DFT results

a (110)-oriented NaCl-type scandium monosulphide surface (9.1 Å thick film) was studied in DFT-LDA, where its density of electronic states g(E) within roughly 0.2 eV on either side of the Fermi level equals 0.748 states/eV per atom. a (11$\bar{2}$0)-oriented Zn$_{2}$Hg$_{2}$BeTe$_{5}$ surface (space group R3m) (4.4 Å thick film) was studied in DFT (PBE), where its avg. NN distance r$_{NN}$ equals 2.592 angstrom, its slab thickness between the outermost nuclei equals 3.109 angstrom and its minimum interatomic distance equals 2.364 angstrom.